Calculated properties

- La2AgCu (Pmc21), (1 1 0)-oriented surface, film thickness 11.0 Å: DFT-r2SCAN E_surf 1.07 J/m^2
- HfPdGa2 (Pnma), (100) surface, 6.5 Å film: HSE12s+SOC (remark: doubtful: it includes the strain energy of another functional's geometry) E_surf 1.73 J/m^2
- Au4Al (Cmmm), (0 1 0)-oriented surface, film thickness 14.6 Å: DFT-HSE06 (remark: doubtful: it includes the strain energy of another functional's geometry) E_surf 1.00 J/m^2
- Hf3Pd5 (P4/mmm), (1 1 0)-oriented surface, film thickness 12.0 Å: mBEEF (remark: doubtful: it includes the strain energy of another functional's geometry) E_surf 1.49 J/m^2
- HgZnS2 (Pna21), (0 1 0)-oriented surface, film thickness 7.9 Å: SevenNet-0+D3(BJ) (machine-learned potential) E_surf 0.46 J/m^2
- CdZn3S4 (Cm), (0 1 0)-oriented surface, film thickness 7.7 Å: DFT (LDA) (remark: doubtful: it includes the strain energy of another functional's geometry) E_surf 0.52 J/m^2
- Pb3CdSeTe3 (Amm2), (010) surface, 8.8 Å film: PET-OMat-S (machine-learned potential) E_surf 0.22 J/m^2
- BaPdCuGa2 (P4/nmm), (1 1 0)-oriented surface, film thickness 8.7 Å: DFT (LDA) (remark: doubtful: it includes the strain energy of another functional's geometry) E_surf 1.09 J/m^2
- CaScSe2 (R-3m), (11-20)-oriented surface, film thickness 5.9 Å: DFT (LDA) (remark: doubtful: it includes the strain energy of another functional's geometry) E_surf 1.05 J/m^2
- LiC2HO2 (P-1), (110) surface, 8.9 Å film: vdW-DF-C09 E_surf 0.42 J/m^2
- MgTiO3 (P-1), (100) surface, 20.1 Å film: DFT (LDA) (remark: doubtful: it includes the strain energy of another functional's geometry) E_surf 0.96 J/m^2
- Cd5ZnO6 (C2/m), (010) surface, 14.7 Å film: HISS E_surf 1.35 J/m^2
- YScAs (P4/nmm), (1 0 0)-oriented surface, film thickness 8.1 Å: DFT-r2SCAN E_surf 1.26 J/m^2
- ZrTa5Ru6 (P2/m), (0 0 1)-oriented surface, film thickness 13.6 Å: rMS-RPBEl (remark: doubtful: it includes the strain energy of another functional's geometry) E_surf 2.31 J/m^2
- NiAu5 (C2/m), (100) surface, 13.1 Å film: DFT-r2SCAN E_surf 0.99 J/m^2
- Au5Ag4In2 (Pbam), (0 1 0)-oriented surface, film thickness 9.3 Å: DFT-r2SCAN E_surf 0.74 J/m^2
- TiO2-II, (1 1 0)-oriented surface, film thickness 10.5 Å: vdW-DF-C09 (remark: doubtful: it includes the strain energy of another functional's geometry) E_surf 1.42 J/m^2 [experimental value: TiO2 (rutile, P42/mnm): mean surface energy 2.2 J/m² (surface enthalpy)]
- Ba3In2As4 (C2/m), (1 1 0)-oriented surface, film thickness 12.5 Å: DFT-HSE06 E_surf 0.43 J/m^2
- HgTl2SnI4 (C2/m), (0 1 0)-oriented surface, film thickness 11.6 Å: DFT-HSE06 E_surf 0.12 J/m^2
- RbBrF2 (R-3m), (11-20) surface, 9.1 Å film: DFT-PBEsol E_surf 0.13 J/m^2
- InGa2AsSb2 (Imm2), (0 1 0)-oriented surface, film thickness 12.9 Å: DFT-PBEsol E_surf 0.52 J/m^2
- Co2PtNi2Al5 (P4/mmm), (1 1 0)-oriented surface, film thickness 6.0 Å: DFT-PBEsol E_surf 2.01 J/m^2
- Ta3W2Mo3 (Immm), (100) surface, 8.0 Å film: EAM (force field) E_surf 2.62 J/m^2
- MnGa12 (Im-3), (0 0 1)-oriented surface, film thickness 7.5 Å: DFT-HSE06 (remark: doubtful: it includes the strain energy of another functional's geometry) E_surf 0.46 J/m^2